* gas-phase ion-pair formation e⁻ + WEtF5 → WF5⁻ + C2H5⁺ + e⁻: r2SCAN-D4//ωB97X-D3(BJ) (remark: not checked against measurements) thermodynamic energy threshold E_thr at 0 K 8.22 eV